Computed values

According to r2SCAN+rVV10, an O dangling bond (backed by one Si) near the interface of SiO2 on Si(001) (3.8 Å into the amorphous SiO2 from interface 1, total charge 0, reaction: O-H + H′2 → O-H′ + HH′) (remark: one path at one site in one model; the same calculation in HSE06 missed its lab check) has a transition-state energy relative to the isolated neutral passivated site and gas-phase H2 of 2.70 eV and an energy of the final configuration relative to an isolated uncharged passivated centre and one H2 molecule in vacuum of -0.08 eV.
According to r2SCAN+rVV10, Si dangling bond (two Si and one O back bonds) near the interface of HfO2 on Si(001) with a SiO2 interlayer (0.5 Å into the Si from interface 4, the lower (001) face of Si against SiO2, total charge 0, reaction: Si-H + H′2 → Si-H′ + HH′) (remark: one path at one site in one model; the same calculation in HSE06 missed its lab check) has a transition-state energy relative to the isolated neutral passivated site and gas-phase H2 of 2.02 eV and an energy of the final configuration relative to an isolated uncharged passivated centre and one H2 molecule in vacuum of -0.27 eV.
According to HISS, an N-Si2Al dangling bond near the polar Al0.25Ga0.75N/Si3N4 interfaces (1.2 Å into the amorphous Si3N4 from interface 1, the metal face, (0001), of Al0.25Ga0.75N against Si3N4, total charge 0, reaction: N-H + H′2 → N-H′ + HH′) (remark: one path at one site in one model; an end point may not be fully relaxed; more than one step, with one saddle converged; not checked against measurements) has a transition-state energy relative to the isolated neutral passivated site and gas-phase H2 of 2.60 eV.
According to RPBE, an N dangling bond (backed by three Ga) near the interface of SiO2 on the polar faces of GaN (1.0 Å into the GaN from interface 2, the N face, (000-1), of GaN against SiO2, total charge 0, reaction: among the atoms of N-H + H′2, a step that breaks H-H and forms N-H and Si-H) (remark: one path at one site in one model; a more direct path may be much lower; not checked against measurements) has a transition-state energy relative to the isolated neutral passivated site and gas-phase H2 of 2.68 eV.